At the GGA-PBEsol level, ordered In1.5Ga0.5S3 (P1) (remark: doubtful: the cell and its end members may not have kept one structure) shows an energy of mixing ΔE_mix (reference states: Ga2S3 and In2S3, both in space group Cc) of 18.51 meV per atom.